First-principles data

With PBEsol on r2SCAN geometries, we obtain for interstitial Ru in a-SiCN:H with 21 at.% H (in charge state 0, mean value across supercells) (remark: not checked against measurements; the glass is a bond-switching model; an electronic state is unsure; the guest binds to a flaw of the glass in some cells; a lower path may be missing) a migration barrier over 10 Å from the lowest-energy site of 5.41 eV.
Calculations on Al(N(CH3)2)2 adsorbed on Al-terminated Al3Ta(110) with rev-vdW-DF2 (remark: this method missed its lab check) yield a formation energy relative to Al(s), CH4(g), NH3(g) and H2(g) of 1.33 eV.
Calculations on an H atom (neighbours Zn at 1.71 Å (which has 3 O), Ga at 1.84 Å (3 O); nearest O at 2.47 and 2.51 Å) at an O vacancy holding one H (charge 0; as H on metal; the missing O was bonded to 2 Ga and 2 Zn; nearest metals Ga at 1.9 Å, Zn at 2.1 Å, Ga at 2.1 Å, Zn at 3.2 Å and Ga at 3.2 Å) in amorphous Ga-Zn oxide (Ga:Zn = 2:1) with HSE06 on r2SCAN geometries (remark: a learned potential made the glass; this form is never the stable one in HSE06) yield a s contribution to the local spin moment in the PAW sphere of 0.021 electrons.
With HSE06, we obtain for a substitutional Ru dopant in germanium-I (net magnetization 0 μB (q = 0), 1 μB (q = -1)) (remark: such values missed their lab check) an energy released on relaxing charge state 0 from the equilibrium geometry of charge state -1 to its own of 0.11 eV, an electron–phonon coupling strength (Huang–Rhys factor) in charge state 0, from the geometry of charge state -1 of 9.9, an effective phonon frequency ħΩ for charge state 0 in the 0/-1 configuration coordinate diagram of 11 meV, an energy released on relaxing charge state -1 from the equilibrium geometry of charge state 0 to its own of 0.07 eV, an electron–phonon coupling strength (Huang–Rhys factor) in charge state -1, from the geometry of charge state 0 of 5.8 and an effective phonon frequency ħΩ for charge state -1 in the 0/-1 configuration coordinate diagram of 11 meV.